Computed values

At the r²SCAN level, an O atom (neighbours Ga at 2.00 Å (which has 5 O), In at 2.11 Å (4 O), Zn at 2.14 Å (4 O), In at 2.26 Å (5 O); 2.76 Å from the defect) at an O vacancy (charge +2; the missing O was bonded to 2 In, 1 Ga and 1 Zn; nearest metals Ga at 2.0 Å, Zn at 2.0 Å, In at 2.2 Å, In at 2.7 Å and In at 2.8 Å) in low-density amorphous InGaZnO4 (5.53 g/cm³) (remark: not checked against measurements; a learned potential made the glass; without the cell's charged background, about 0.2 eV higher per unit of positive charge; with the core hole its sign may differ) shows an initial-state contribution to the O 1s binding energy shift from the average over O atoms in the defect-free film of 0.78 eV and a ΔE_B(O 1s, initial state) with respect to the same site in the defect-free cell of 1.06 eV.